Computed values

Q: What does DD-PBE0 on HSE06 geometries give for Zn on Sn's site next to interstitial H in rutile SnO2 (P42/mnm) (charge 0, spin 1/2, about C1 symmetry, nucleus: Sn with 6 O at 1.99 to 2.16 Å, 2.16 Å from the atom with the most spin) (remark: the isotropic part lacks core polarization)?
A: The isotropic ¹¹⁹Sn hyperfine coupling a is 128 MHz and the axial ¹¹⁹Sn hyperfine coupling b (A∥ = a + 2b) is 6.40 MHz.